Calculated properties

At the HSEsol level, sulvanite-type Cu3TaTe4 shows a theoretical lowest direct bandgap of 2.285 eV.